Simulation summary

AlCuZn₄ in No. 69; r2SCAN; ε_2^inter(3 eV) 12; ε_2^inter(5 eV) 3.7
Al₅Ba₃SnSr₂ in No. 187; r2SCAN; ε_2^inter(0.5 eV) 15; ε_2^inter(0.75 eV) 21; ε_2^inter(1 eV) 24; ε_2^inter(1.25 eV) 21; ε_2^inter(1.5 eV) 22; ε_2^inter(2 eV) 20
BaGeIr in No. 198; r2SCAN; ε_2^inter(0.5 eV) 50; ε_2^inter(0.75 eV) 18; ε_2^inter(1 eV) 9.5; ε_2^inter(1.25 eV) 8.0; ε_2^inter(1.5 eV) 11; ε_2^inter(2 eV) 16
L12 Al₃Ho; r2SCAN; ε_2^inter(3 eV) 21; ε_2^inter(5 eV) 8.3
Ag₅AlY₆ in No. 65; r2SCAN; ε_2^inter(0.5 eV) 77; ε_2^inter(0.75 eV) 47; ε_2^inter(1 eV) 27; ε_2^inter(1.25 eV) 16; ε_2^inter(1.5 eV) 12; ε_2^inter(2 eV) 10
AgMg₃Zn₂ in No. 123; r2SCAN; ε_2^inter(0.5 eV) 65; ε_2^inter(0.75 eV) 55; ε_2^inter(1 eV) 59; ε_2^inter(1.25 eV) 54; ε_2^inter(1.5 eV) 32; ε_2^inter(2 eV) 13
MnS₄V in No. 12; r2SCAN+rVV10; ε_2^inter(3 eV) 8.5; ε_2^inter(5 eV) 7.9
LiBaPt2Sn2 in P-3m1; r2SCAN; ε_2^inter(0.5 eV) 17; ε_2^inter(0.75 eV) 9.2; ε_2^inter(1 eV) 18; ε_2^inter(1.25 eV) 16; ε_2^inter(1.5 eV) 13; ε_2^inter(2 eV) 12
Al₃GeSr in No. 107; r2SCAN; ε_2^inter(0.5 eV) 22; ε_2^inter(0.75 eV) 25; ε_2^inter(1 eV) 20; ε_2^inter(1.25 eV) 22; ε_2^inter(1.5 eV) 22; ε_2^inter(2 eV) 27
La₈SnZn₂ in No. 12; r2SCAN; ε_2^inter(3 eV) 9.8; ε_2^inter(5 eV) 5.2
AuGa₆Y in No. 123; r2SCAN; ε_2^inter(0.5 eV) 149; ε_2^inter(0.75 eV) 86; ε_2^inter(1 eV) 45; ε_2^inter(1.25 eV) 32; ε_2^inter(1.5 eV) 30; ε_2^inter(2 eV) 27
Ga₃In₄Sr₂Zn in No. 115; r2SCAN; ε_2^inter(3 eV) 19; ε_2^inter(5 eV) 4.2
AgAuGa₂Sr in No. 44; r2SCAN; ε_2^inter(3 eV) 7.2; ε_2^inter(5 eV) 4.5
RhY₂Zn₃ in No. 8; r2SCAN; ε_2^inter(3 eV) 11; ε_2^inter(5 eV) 5.1
Al₅Au₃Y₂ in No. 72; r2SCAN; ε_2^inter(0.5 eV) 67; ε_2^inter(0.75 eV) 52; ε_2^inter(1 eV) 29; ε_2^inter(1.25 eV) 22; ε_2^inter(1.5 eV) 18; ε_2^inter(2 eV) 15
Bi₂La₄Ni in No. 139; r2SCAN+rVV10; ε_2^inter(3 eV) 12; ε_2^inter(5 eV) 9.2